Compound & Symmetry & Case & Functional & Remark & Surface energy per unit area [J/m^2] \\
\hline
CaGaC$_{3}$(021) & #47 & - & DFT (r2SCAN) & perhaps lowered by a distortion & 0.80 \\
(ClF$_{2}$)(PF$_{6}$) & #2 & (11$\bar{1}$) slab & r²SCAN+rVV10 & may be polar & 0.29 \\